formula, space group, functional, result
Rb2GeSbS4I, P21, DFT-HSE06, calculated minimum direct energy gap 2.75 eV
rubidium cadmium zinc arsenide Rb2CdZn4As4, Cmcm, DFT-HSE06, calculated minimum direct energy gap 1.03 eV
As4 Ga2 Mg1 Si1, I-42m, DFT-HSE06, calculated minimum direct energy gap 1.55 eV
intermetallic Cs4RbInPb8, R-3m, DFT-HSE06, calculated minimum direct energy gap 0.69 eV; calculated energy gap including spin-orbit interaction 0.75 eV
ordered ZnSn0.5Ge0.5N2, I-42m, DFT-HSE06, calculated minimum direct energy gap 1.78 eV
ordered Mg0.5Cd0.5B12C2, Imm2, DFT-r2SCAN, calculated minimum direct energy gap 2.26 eV
As1 B1 O12 Si1 Ta2 Tl2, P2_12_12_1, DFT-HSE06, calculated minimum direct energy gap 5.28 eV; calculated energy gap including spin-orbit interaction 5.12 eV
Ag1 As1 Cu1 P3, P2_1/c, DFT-HSE06, calculated minimum direct energy gap 0.98 eV